Computed values

Calculations on a substitutional germanium impurity at the phosphorus site in MgP4 (P2_1/c) (4e (0.4, 0.61, 0.1)) with r²SCAN with HSE06 band edges yield a N_unpaired (q = 0) of 1 and a N_unpaired (q = -1) of 0.00.